Calculated properties

A Zn atom (bonded to 3 O; to 4 O without the defect; 2.25 Å from the defect) at an O vacancy with one H 3.4 Å away (charge -1; as H on metal; the missing O was bonded to 3 In and 1 Zn; the metals nearest to the vacant site are In at 1.7 Å, Zn at 2.0 Å, Zn at 2.2 Å, Zn at 2.7 Å and Zn at 3.0 Å) in amorphous In-Zn oxide (In:Zn = 1:3) was studied in r²SCAN (remark: such values missed their lab check; a learned potential made the glass; it may ionize in a larger cell; metals trap two of the electrons, and in HSE06 such forms are almost never as stable as charge +1), where its ⁶⁷Zn NMR quadrupolar coupling parameter C_Q equals 46.3 MHz and its EFG asymmetry parameter η equals 0.66.

Within rev-vdW-DF2 + harmonic transition-state theory, near-surface F migration away from the bulk at Al-terminated θ-CuAl₂(001) (from the preferred subsurface site in the top 2.15 Å to the preferred adsorption site, at 1.4 F atoms per nm²) (remark: not checked against measurements) is found to have a log₁₀ k (T = 200 °C, k in s⁻¹) of 5.2, a log₁₀ k (T = 300 °C, k in s⁻¹) of 6.6 and a log₁₀ k (T = 400 °C, k in s⁻¹) of 7.6.

A Zn-on-Ga substitution next to a Si-on-In substitution (ZnGa–SiIn) in CuAu-type In₀.₅Ga₀.₅As (In and Ga in alternate (001) planes (the real alloy is mostly random), charge 0, C1 symmetry, local vibrational mode: the highest of 3) was studied in r²SCAN, where its fractional contribution of the defect's silicon atom to the kinetic energy of the mode equals 0.83, its normalized kinetic energy distribution (KED) weight in the mode for a neighboring As atom 2.39 Å away from the defect's Si equals 0.10, its normalized kinetic energy distribution (KED) weight in the mode for a neighboring As atom 2.42 Å away from the defect's Si equals 0.04 and its inclination to the c axis of the motion of the silicon atom in the defect equals 39 °.

Within r2SCAN+rVV10, the reaction SiH4(g) → SiH3* + H* (dissociative adsorption) at the two atoms of one dimer (bare Ge and bare Ge) on clean Si(001)-2×1 with its outermost two layers replaced by Ge (2.36 nm² supercell) (remark: not checked against measurements) is found to have an adsorption energy before reaction (negative if bound) of -0.41 eV.

Within PBEsol, the band of the antisymmetric Ga-N stretch of N bonded to two C and two Ga (mixed with the skeletal bend at N bonded to two C and two Ga; skeletal bend at Ga bonded to N and three O; one mode per cell) at the reacting site after the step SiMe3(NMe2) → SiMe3* + NMe2* on bare β-Ga2O3(010) (1.4 nm² cell) (remark: not checked against measurements; the product may have lower forms; rough, from few k-points) is found to have an IR intensity per cell summed over both in-plane directions of 310 km/mol.

Within HSE06-D3(BJ)//r2SCAN+rVV10 with a ωB97M-V cluster correction, the reaction B(CH3)3(g) → B(CH3)2* + CH3* (dissociative adsorption) at two bonded surface atoms (bare Ge and bare Ge) on H-terminated Ge(110) except at the reaction site (1.36 nm² supercell) (remark: not checked against measurements) is found to have an adsorption energy before reaction (negative if bound) of -0.44 eV and a reaction energy relative to the separated reactants of -1.28 eV.

A C atom (bonded to 3 H and N; one of 8 alike) of intact adsorbed Zr(NMe2)4 on bare NiSi(010), in the setting Pnma, whose b is the shortest axis (coverage 0.44 per nm²) was studied in r2SCAN ΔSCF on r2SCAN+rVV10 geometries (remark: its lab check passed, but had no case like this; the thin slab distorts; the surface is metastable, as it has a lower form; partly dissociated, with a bond stretched by over 18%; a charge-transfer final state, so the main line may lie higher), where its C 1s core-level binding energy (CLBE, Fermi-level reference, aligned to one measured peak) equals 285.94 eV.

Al(C₂H₅)₃ on Al-terminated RuAl(100) with 11.2 F atoms per nm² preadsorbed (supercell area of 1.07 nm²) was studied in rev-vdW-DF2 (remark: the layer rearranges into a higher form than its reference, and a lower one may exist; it may split as it lands), where its nearest surface Al distance from adsorbate C equals 2.07 Å, its largest Al-C bond length inside the adsorbate equals 2.51 Å and its maximum C-C bond length within the adsorbate equals 1.54 Å.

The recoil ejection of OH from the surface of rearranged form of amorphous HfO2 with F, then modified (added HF: 3.3 per nm²) (T = 0 K, supercell area 1.19 nm², one trajectory following a 8.114 eV outward normal recoil of the whole OH species, with its O atom 3.07 Å deeper than the topmost atom and 3 O–Hf bonds to the surface) was studied in r2SCAN molecular dynamics (remark: a learned potential made the glass), where its OH height at 5.74 fs relative to its initial position equals 0.54 Å, its OH height at 12.19 fs relative to its initial position equals 1.07 Å, its OH height at 18.68 fs relative to its initial position equals 1.50 Å, its OH height at 29.12 fs relative to its initial position equals 2.03 Å, its OH height at 42.58 fs relative to its initial position equals 2.54 Å and its OH height at 58.92 fs relative to its initial position equals 3.04 Å.

Within r2SCAN on HSE06 geometries, La on Zr's site next to N on O's site in monoclinic ZrO2 in P21/c (charge +3, spin 1/2, on the O site with 3 Zr at a mean 2.09 Å, about C1 symmetry, nucleus: Zr with 7 O at 2.02 to 2.30 Å and 1 N at 2.58 Å, 2.58 Å from the atom with the most spin) (remark: the isotropic part is numerically unsure by about 3 MHz; the isotropic part lacks core polarization; in a test radical the isotropic part was over 25% off the all-electron value) is found to have an a_iso(⁹¹Zr) of -10.8 MHz.

Within HSE06 ΔSCF, an N atom (bonded to 1 H at 1.03 Å and 3 Si at 1.84 to 1.89 Å; 3.4 Å from the defect's centre; 1.4 Å into the amorphous Si3N4 from the interface) at interstitial H (charge +1; 0.4 Å into the amorphous Si3N4 from the interface) in a stack of Si₃N₄-covered Si(001) (remark: atoms' shifts narrowly missed their lab check; one small model of the interface; a bond of the stack has broken) is found to have a N 1s binding energy shift relative to the average inside the defect-free amorphous Si₃N₄ of 1.98 eV.

One impact of a neutral 5 eV O atom on clean (111)-oriented copper surface (target at 0 K, bombarded at normal incidence, line of incidence 0.71 and 1.90 Å from two Cu atoms in the top surface plane, depth zero at the highest host atom, negative on the vacuum side) was studied in r2SCAN molecular dynamics (remark: the total energy wasn't well conserved; one trajectory, not a mean), where its E_k(projectile) at t = 1.2 fs equals 4.83 eV, its E_k(projectile) at t = 9 fs equals 6.28 eV, its E_k(projectile) at t = 15.8 fs equals 7.88 eV, its E_k(projectile) at t = 22.2 fs equals 2.77 eV, its E_k(projectile) at t = 24.7 fs equals 4.21 eV and its E_k(projectile) at t = 32.5 fs equals 5.53 eV.

a regular N atom (as a self-trapping site) near the interface of SiO2 on Si3N4 (6.2 Å into the amorphous Si3N4 from interface 2, at a site bonded to 3 Si) was studied in HSE06 (remark: one site in one model; the carrier is trapped on other atoms nearby; this method missed its lab check), where its isotropic hyperfine coupling constant A_iso of the 14N nucleus with the most spin density, charge state +1 equals 31.2 MHz.

Within r2SCAN+rVV10 with HSE06 band edges, a P-on-Mg substitution (PMg) in ordered Mg₀.₅Zn₀.₅Se in P4̄m2 (alloy with an ordered atomic arrangement) (remark: a charge may not be stable; the host's gap may be too narrow) is found to have a (2+/+) charge transition level above the VBM of 0.64 eV and a (2+/+) charge transition level below the CBM of 2.30 eV.

An ordered monolayer of the amine C8H19N (R-NH2 → RNH2*, R = octyl) on bare (111)-oriented palladium surface (areal density 3.81 nm⁻², 1-molecule supercell) was studied in r2SCAN+rVV10 on rev-vdW-DF2 geometries (remark: not checked against measurements; r2SCAN+rVV10's magnetism here may be an artefact), where its reaction energy per molecule relative to the uncoated surface and gas-phase molecules (negative = favorable) equals -1.73 eV and its bare-substrate work function equals 5.34 eV.

the reaction Co(CH3CH(CH3)NCHCNCH(CH3)CH3)* → Co* + CH3CH(CH3)NCHCNCH(CH3)CH3* on Co/Si-terminated CoSi(100) precovered with 12.8 Si per nm² (1.56 nm² cell) was studied in RPBE//rev-vdW-DF2 (remark: the surface itself rearranges; the path may rise further; only an estimate, as no saddle converged), where its transition-state energy relative to the adsorbed reactant equals 1.47 eV.

P on In's site next to P on In's site in zinc-blende InP in F-43m (charge +2) was studied in r²SCAN (remark: such values missed their lab check, which had only other elements; one k-point can split like atoms by about 0.3 eV), where its initial-state ΔBE(P 2p) vs. defect-free crystal (single atom at r = 0.9 Å from defect center) equals 0.89 eV, its initial-state P 2p BE shift vs. pristine bulk (one atom at 2.3 Å from the defect center, lower-valued of 2 distinct environments there) equals 2.21 eV, its initial-state P 2p core-level shift (CLS, binding-energy scale) from pristine bulk for one atom in the shell 2.3 Å from the defect center, higher in value of the shell's 2 site classes equals 2.97 eV, its mean P 2p BE shift vs. defect-free bulk in the initial-state approximation (2 atoms 3.2 Å from the defect centre, lower-valued of 2 groups at this distance) equals 1.15 eV, its phosphorus 2p initial-state chemical shift in binding energy, referenced to the perfect lattice and averaged over the 2 atoms in the higher-valued of 2 distinct sets lying 3.2 Å from the centre of the defect equals 1.25 eV and its mean initial-state In 3d binding energy shift of 2 atoms at 3.3 Å from the defect centre, relative to the pristine crystal equals 0.56 eV.

CdSe in F-43m (in tension along [111], other stresses relaxed) was studied in r²SCAN, where its ε_trans along [11̄0] at ε_axial = +15% equals -3.3 %, its ε_trans along [11̄0] at ε_axial = +16.4% equals -3.3 %, its ε_trans along [11̄0] at ε_axial = +17.5% equals -3.3 %, its ε_trans along [11̄0] at ε_axial = +18.1% equals -3.1 %, its ε_trans along [11̄0] at ε_axial = +18.8% equals -3.0 % and its ε_trans along [11̄0] at ε_axial = +20% equals -2.6 %.

nickel interstitial in amorphous As₂Se₃ (charge state 0, averaged over the lowest-energy site in each cell) was studied in DD-PBE0 on r2SCAN geometries (remark: not checked against measurements; a learned potential made the glass; the guest binds to a flaw of the glass in some cells), where its insertion energy relative to an isolated Ni atom equals -4.34 eV.

Within PBEsol on HSE06 geometries, a Pt-on-Al substitution (PtAl) in wurtzite aluminum nitride (charge -2, spin 1/2, about C1 symmetry, nucleus: Al with 4 N at 1.82 to 1.90 Å, 3.02 Å from the atom with the most spin) (remark: the isotropic part lacks core polarization) is found to have a ²⁷Al Fermi contact coupling A_iso of 16.5 MHz and a ²⁷Al anisotropic hyperfine constant b (A∥ = a + 2b) of 1.65 MHz.

Within HSE06 on r2SCAN+rVV10 geometries, polar Pca2₁ ZrO₂ with cation-site fractions of 12.5% Sc and 6.25% Mo (0 GPa, one Zr₂₆Sc₄Mo₂O₆₄ quasirandom supercell, lowest of the unconstrained ferroelectric switching paths found, 32 formula units) (remark: not checked against measurements) is found to have a transition-state energy for polarization switching, relative to the initial polar state of 6.1 meV per formula unit.

gaseous RhCp(CO)(PH3) (name: carbonyl(cyclopentadienyl)(phosphine)rhodium) was studied in G0W0@ωB97X-D3(BJ)//ωB97X-D3(BJ) (remark: not checked against measurements), where its ionization energy of occupied level 13, counted from the highest, degenerate levels grouped equals 15.2 eV, its ionization energy of occupied level 14, counted from the highest, degenerate levels grouped equals 17.6 eV, its ionization energy of occupied level 15, counted from the highest, degenerate levels grouped equals 18.0 eV, its ionization energy of occupied level 16, counted from the highest, degenerate levels grouped equals 18.1 eV, its ionization energy of occupied level 17, counted from the highest, degenerate levels grouped equals 21.5 eV and its ionization energy of occupied level 18, counted from the highest, degenerate levels grouped equals 22.5 eV.

Within r²SCAN, an O atom (of a hydroxyl; neighbours In at 2.16 Å (which has 6 O), In at 2.19 Å (5 O), In at 2.63 Å (6 O); H at 0.978 Å; 0.98 Å from the defect) at two interstitial H from a split H2 (charge 0; as one H on metal and a hydroxyl; the metals nearest to either H are In at 1.9 Å, In at 2.1 Å, In at 2.6 Å, In at 2.6 Å and In at 3.1 Å) in amorphous In2O3 (remark: not checked against measurements; a learned potential made the glass; includes a lasting rearrangement of the glass; with the core hole its sign may differ) is found to have an O 1s binding energy shift without final-state effects, relative to the O average in the defect-free film of 0.67 eV and a change in the atom's initial-state O 1s binding energy on introducing the defect of 0.81 eV.

tetragonal (P42/nmc) HfO2 with Y on 3.12% of the cation sites and F on 1.56% of the anion sites (stress-free, one quasi-random Hf31YO63F cell) was studied in r2SCAN+rVV10 (remark: not checked against measurements), where its Hill-averaged bulk modulus equals 195 GPa and its shear modulus G (VRH) equals 65 GPa.